Simulation summary

MeNH2 adsorbed on Si(111), with one H on each top Si atom, adsorbed without dissociation, 0.87/nm²
functional: RPA@PBEsol//r2SCAN+rVV10
remark: not checked against measurements
E_ads (negative for stable adsorption): -0.13 eV

OH/α-quartz SiO2(0001), geminal silanol density 9.7 nm⁻², adsorbed without dissociation, 0.70/nm²
functional: ωB97M-V//r2SCAN+rVV10
remark: the same calculation in r2SCAN+rVV10 missed its lab check
E_ads (negative for stable adsorption): -0.32 eV